Crystal  Symmetry  System  Functional  Remark  Core-level Sn 3d binding-energy shift (relative to the perfect crystal) [eV]  Initial-state part of the Sn 3d shift (relative to the perfect crystal) [eV]  Final-state (screening) part of the Sn 3d shift (relative to the perfect crystal) [eV]
rutile SnO2  P42/mnm  Ti on Sn's site, charge 0, atom: Sn with 6 O at 2.05 to 2.09 Å, 3.2 Å from the defect  r²SCAN ΔSCF  such values missed their lab check, which had only other elements  0.03  0.07  -0.04